Within HSE06, N substituting for S beside an empty S site in the other S sublayer of an unsupported 2H-WS2 monolayer is found to have a most stable charge state for EF at midgap of 0.00 e, a most positive stable charge state of 1 e and a most negative stable charge state of -1 e.